clean Co(0001), surface Co atom (bonded to 9 Co, and to Cl of the adsorbate; level with the adsorbate-free surface's top heavy atom; one of 6 alike) beside reacted MoOCl4 (split into Cl2MoO (on Co) and 2 × Cl (on Co)), adsorption density 1.19 nm⁻²
functional: r2SCAN ΔSCF on r2SCAN+rVV10 geometries
remark: its lab check passed, but had no case like this; other products may be lower; about the mean of a spin-split line
Co 2p3/2 binding energy shift relative to the substrate peak: -0.13 eV
initial-state contribution to the substrate-referenced cobalt 2p3/2 binding-energy shift: -0.15 eV
final-state term of ΔE<sub>B</sub>(Co 2p3/2) relative to the substrate peak: 0.02 eV